Simulation summary

At the DFT-r2SCAN level, tungsten in an interstitial position in diamond (carbon) shows a shortest W–C separation, defect charge +2 of 1.84 Å, a shortest W–C separation, defect charge +1 of 1.83 Å, a shortest W–C separation, defect charge 0 of 1.76 Å and a shortest W–C separation, defect charge -1 of 1.88 Å. According to DFT-r2SCAN, W on Si's site in 4H-SiC (P63mc) (on the 2a site with 4 C neighbours at a mean 1.88 Å) has a shortest W–C separation, defect charge 0 of 2.03 Å and an off-center distance of the W dopant, charge state 0 of 0.11 Å.